Calculated properties

When Si3Ge (P-4m2) with Sb on 3.12% of the Ge sites (3.8×10²⁰ cm⁻³) (ordered alloy, periodic array of neutral dopants, at the undoped r2SCAN lattice, no spin-orbit coupling) is calculated with HSE06 on r2SCAN geometries (remark: this method missed its lab check; the sampled k-points may miss some valleys), the Fermi energy referenced to the VBM is 1.149 eV, the optical effective mass of the conduction electrons is 0.415 m₀ and the bare plasma frequency ωp is 1.12 eV.
When diamond-structure Si (Fd-3m) in which As replaces 0.463% of the atoms (N_As = 2.3×10²⁰ cm⁻³) (periodic array of neutral dopants, at the undoped r2SCAN lattice, no spin-orbit coupling) is calculated with LAK on r2SCAN geometries (remark: the same calculation in HSE06 missed its lab check), the Fermi energy referenced to the VBM is 1.241 eV, the optical effective mass of the conduction electrons is 0.335 m₀ and the bare plasma frequency ωp is 0.973 eV.
We ran DFT (r2SCAN) on In2O3 (Ia-3) with Ge on 6.25% of the In sites (1.9×10²¹ cm⁻³) (periodic array of neutral dopants, site beside 6 O, at the undoped r2SCAN lattice, site symmetry -3, no spin-orbit coupling) (remark: the same calculation in HSE06 missed its lab check; another form is close in energy, and other methods may prefer it) and found that its Fermi energy referenced to the VBM is 3.205 eV, its increase in the optical absorption threshold energy is 1.582 eV, its optical effective mass of the conduction electrons is 0.465 m₀ and its bare plasma frequency ωp is 2.38 eV.
We ran DFT (r2SCAN) on β-Ga2O3 (C2/m) with substitutional Si_Ga at a concentration of 3.2×10²¹ cm⁻³ (8.33% of Ga sites) (periodic array of neutral dopants, site beside 4 O, at the undoped r2SCAN lattice, no spin-orbit coupling) (remark: the same calculation in HSE06 missed its lab check) and found that its Fermi energy referenced to the VBM is 4.781 eV, its increase in the optical absorption threshold energy is 1.831 eV, its optical effective mass of the conduction electrons is 0.605 m₀ and its bare plasma frequency ωp is 2.69 eV.
When a 3C-SiC crystal (F-43m) with 1.8×10²¹ tellurium atoms per cubic centimeter incorporated on 3.7% of its silicon sites (periodic array of neutral dopants, at the undoped r2SCAN lattice, site symmetry -43m, no spin-orbit coupling) is calculated with LAK on r2SCAN geometries (remark: the same calculation in HSE06 missed its lab check; another form is close in energy, and other methods may prefer it; the Fermi level is uncertain), the Fermi energy referenced to the VBM is 2.908 eV.
We ran TASK on r2SCAN geometries on diamond-structure Ge (Fd-3m) in which P replaces 1.56% of the atoms (N_P = 6.8×10²⁰ cm⁻³) (periodic array of neutral dopants, at the undoped r2SCAN lattice, no spin-orbit coupling, conduction band edge taken at L) (remark: the same calculation in HSE06 missed its lab check; the sampled k-points may miss some valleys) and found that its Fermi energy referenced to the VBM is 1.137 eV, its increase in the optical absorption threshold energy is 0.474 eV, its optical effective mass of the conduction electrons is 0.174 m₀ and its bare plasma frequency ωp is 2.33 eV.
We ran DFT (r2SCAN) on InGaZnO4:Zr (R3m, 11.1% substitution on the Ga site, [Zr] = 1.4×10²¹ cm⁻³) (crystal with Ga and Zn in separate layers, periodic array of neutral dopants, at the undoped r2SCAN lattice, no spin-orbit coupling) (remark: the same calculation in HSE06 missed its lab check) and found that its Fermi energy referenced to the VBM is 3.148 eV, its increase in the optical absorption threshold energy is 1.412 eV, its optical effective mass of the conduction electrons is 0.474 m₀ and its bare plasma frequency ωp is 1.99 eV.
When β-Ga2O3:Zr (C2/m, [Zr] = 6.3×10²⁰ cm⁻³, on 1.67% of Ga sites) (periodic array of neutral dopants, site beside 6 O, at the undoped r2SCAN lattice, no spin-orbit coupling) is calculated with LAK on r2SCAN geometries (remark: the same calculation in HSE06 missed its lab check), the Fermi energy referenced to the VBM is 4.105 eV, the increase in the optical absorption threshold energy is 0.869 eV, the optical effective mass of the conduction electrons is 0.399 m₀ and the bare plasma frequency ωp is 1.48 eV.
When tetragonal SnO2 (P42/mnm) with 6.25% of the Sn atoms replaced by Sb (1.7×10²¹ cm⁻³) (periodic array of neutral dopants, at the undoped r2SCAN lattice, no spin-orbit coupling) is calculated with TASK on r2SCAN geometries (remark: the same calculation in HSE06 missed its lab check), the Fermi energy referenced to the VBM is 3.849 eV, the increase in the optical absorption threshold energy is 1.434 eV, the optical effective mass of the conduction electrons is 0.454 m₀ and the bare plasma frequency ωp is 2.29 eV.
When tetragonal SnO2 (P42/mnm) with 3.12% of the O atoms replaced by Br (1.7×10²¹ cm⁻³) (periodic array of neutral dopants, at the undoped r2SCAN lattice, site symmetry m, no spin-orbit coupling) is calculated with DFT (r2SCAN) (remark: the same calculation in HSE06 missed its lab check; another form is close in energy, and other methods may prefer it), the Fermi energy referenced to the VBM is 3.332 eV, the increase in the optical absorption threshold energy is 1.782 eV, the optical effective mass of the conduction electrons is 0.473 m₀ and the bare plasma frequency ωp is 2.24 eV.
When InAs (F-43m) with a substitutional selenium concentration of 1.1×10²¹ cm⁻³ (6.25% of the arsenic sublattice) (periodic array of neutral dopants, at the undoped r2SCAN+rVV10 lattice, no spin-orbit coupling) is calculated with DFT (r2SCAN) (remark: the same calculation in HSE06 missed its lab check; the sampled k-points may miss some valleys), the Fermi energy referenced to the VBM is 1.555 eV, the increase in the optical absorption threshold energy is 1.547 eV, the optical effective mass of the conduction electrons is 0.256 m₀ and the bare plasma frequency ωp is 2.44 eV.